First-principles data

Formula; System; Functional; Remark; Ga 2p3/2 chemical shift referenced to the substrate's own Ga 2p3/2 line [eV]
clean amorphous InGaZnO4; "Ga atom (in C2H6Ga; bonded to 2 C, and to 2 O of the surface) of reacted GaMe3 (split into C2H6Ga (on O) and CH3 (on Ga)), coverage 0.86 per nm²"; HSE06 ΔSCF on r2SCAN+rVV10 geometries; "its lab check passed, but had no case like this; one small patch, and a learned potential made the glass; other products may be lower"; -0.05